compound & space group & case & theory & remark & result \\
\hline
V9O17 & P-1 & - & DFT-PBEsol & - & density of states within about 0.4 eV of the Fermi level 0.543 states/eV per atom; spin polarisation near the Fermi level 71.41 %; largest spin moment on one atom 1.063 μB \\
TaNb$_{2}$Co$_{8}$Al & R3m & nonmagnetic calculation & DFT-r2SCAN & - & density of states within about 0.4 eV of the Fermi level 1.243 states/eV per atom \\
Mn16SnGe & C2/m & - & r2SCAN+rVV10 & - & density of states within about 0.4 eV of the Fermi level 1.085 states/eV per atom \\
Zr$_{3}$Sc$_{3}$Rh$_{4}$In$_{6}$ & Amm2 & under 8 GPa & DFT-PBEsol & - & density of states within about 0.4 eV of the Fermi level 0.562 states/eV per atom \\
Ir$_{6}$LiAl$_{5}$ & Cmmm & uniaxial strain ∥ [001]: +1.5% & AM05 & - & density of states within about 0.4 eV of the Fermi level 0.205 states/eV per atom \\
In6N3P2As & Pmm2 & - & PBEsol+D3(BJ) & - & density of states within about 0.4 eV of the Fermi level 0.207 states/eV per atom \\
Ti$_{3}$Ni$_{4}$Ge$_{2}$Si$_{2}$ & Immm & ε$_{biax}$ = -2% in the (001) plane & DFT-r2SCAN & - & density of states within about 0.4 eV of the Fermi level 0.509 states/eV per atom; energy relative to the unstrained cell 13.12 meV/atom; mean in-plane stress, positive in tension -7.946 GPa \\
TaNb$_{2}$Mo$_{8}$ & C2/m & ε$_{biax}$ = +1% in the (001) plane & DFT-r2SCAN & - & density of states within about 0.4 eV of the Fermi level 0.499 states/eV per atom; energy relative to the unstrained cell 3.366 meV/atom; mean in-plane stress, positive in tension 3.425 GPa \\
Mo4Co2CuNi & Pmm2 & - & r2SCAN+rVV10 & - & density of states within about 0.4 eV of the Fermi level 0.786 states/eV per atom \\
Sr$_{2}$TiRuO$_{6}$ & P4/mmm & P4/mmm ordering, 33% unlike pairs & DFT-HSE06 & - & density of states within about 0.4 eV of the Fermi level 0.289 states/eV per atom \\
Cu6SnTeS8 & F-43m & - & DFT-PBEsol & - & density of states within about 0.4 eV of the Fermi level 0.534 states/eV per atom \\
TiZn$_{7}$ & R$\bar{3}$m & using the MnZn$_{7}$ cell parameters & DFT-PBEsol & - & density of states within about 0.4 eV of the Fermi level 0.579 states/eV per atom \\
VMo$_{2}$O$_{8}$ & P$\bar{3}$m1 & - & rev-vdW-DF2 & - & density of states within about 0.4 eV of the Fermi level 0.283 states/eV per atom; spin polarisation near the Fermi level 73.57 %; largest spin moment on one atom 0.812 μB \\
Zr$_{8}$C$_{4}$O & P$\bar{4}$m2 & - & DFT (LDA) & - & density of states within about 0.4 eV of the Fermi level 0.550 states/eV per atom \\
Mo$_{3}$AlC$_{2}$ MAX phase & - & - & AM05 & - & density of states within about 0.4 eV of the Fermi level 0.717 states/eV per atom \\
FeNi$_{9}$Cu$_{2}$ & P4/mmm & - & DFT-PBEsol & - & density of states within about 0.4 eV of the Fermi level 1.183 states/eV per atom; spin polarisation near the Fermi level -50.91 %; largest spin moment on one atom 2.742 μB \\
Ta$_{2}$MnPd$_{9}$ & I4/mmm & uniaxial strain ∥ [100]: -1.2% & r2SCAN+rVV10 & not the ground state & density of states within about 0.4 eV of the Fermi level 0.480 states/eV per atom; spin polarisation near the Fermi level 6.79 %; largest spin moment on one atom 4.416 μB \\
In$_{5}$GaP$_{2}$As$_{4}$ & P4mm & - & WC & - & density of states within about 0.4 eV of the Fermi level 0.486 states/eV per atom \\
ZrNbAg$_{6}$ & Amm2 & - & DFT-r2SCAN & - & density of states within about 0.4 eV of the Fermi level 0.588 states/eV per atom \\
Ni3Pt5Si4 & I-42m & I-42m order with 75% unlike pairs & LAK & - & density of states within about 0.4 eV of the Fermi level 0.376 states/eV per atom \\
Ag2CuSnTe4 & C2 & - & DFT (LDA) & - & density of states within about 0.4 eV of the Fermi level 0.477 states/eV per atom \\
C12H12Cl4AuN2 & P-1 & 1.5 GPa & HSE06+D3(BJ) & - & density of states within about 0.4 eV of the Fermi level 0.081 states/eV per atom \\
Au$_{6}$In$_{5}$ & C2/m & - & TM & doubtful: it relaxed to a cell whose proportions differ from the given one's by over 8% & density of states within about 0.4 eV of the Fermi level 0.318 states/eV per atom \\
Ru$_{5}$RhAl$_{6}$ & Cmmm & - & vdW-DF3-opt1 & - & density of states within about 0.4 eV of the Fermi level 0.667 states/eV per atom \\
MnRuPt$_{6}$ & Fm$\bar{3}$m & - & DFT-PBEsol & doubtful & density of states within about 0.4 eV of the Fermi level 1.034 states/eV per atom \\
LuLa$_{3}$O & Pm$\bar{3}$m & - & PBEsol+SOC & - & density of states within about 0.4 eV of the Fermi level 0.909 states/eV per atom \\
Mn$_{3}$FeCo$_{2}$Ni$_{6}$ & Pmm2 & ε$_{biax}$ = +2% in the (001) plane & DFT-PBEsol & - & density of states within about 0.4 eV of the Fermi level 1.264 states/eV per atom; spin polarisation near the Fermi level 11.38 %; largest spin moment on one atom 2.842 μB; mean in-plane stress, positive in tension 8.275 GPa \\
Fe9Al8In4 & P1 & - & DFT-r2SCAN & - & density of states within about 0.4 eV of the Fermi level 0.402 states/eV per atom; spin polarisation near the Fermi level -38.74 %; largest spin moment on one atom 2.604 μB \\
C$_{10}$H$_{6}$Cl$_{2}$AuI$_{4}$N$_{2}$ & P$\bar{1}$ & ε$_{biax}$ = -3% in the (001) plane & HSE06+D3(BJ) & - & density of states within about 0.4 eV of the Fermi level 0.112 states/eV per atom; energy relative to the unstrained cell 1.535 meV/atom; mean in-plane stress, positive in tension -0.486 GPa \\
TiCr$_{2}$NbO$_{8}$ & C222 & - & DFT-PBEsol & - & density of states within about 0.4 eV of the Fermi level 0.302 states/eV per atom; spin polarisation near the Fermi level 98.46 %; largest spin moment on one atom 2.356 μB \\
SrCuO$_{6}$I & P$\bar{3}$1c & ε$_{biax}$ = -2% in the (0001) plane & DFT-r2SCAN & doubtful: the average over energy may be far from the value at the Fermi level itself, and can even change the other way & density of states within about 0.4 eV of the Fermi level 0.554 states/eV per atom \\
MnIrPt$_{6}$ & I4/mmm & - & DFT-PBEsol & - & density of states within about 0.4 eV of the Fermi level 1.053 states/eV per atom; largest spin moment on one atom 3.935 μB \\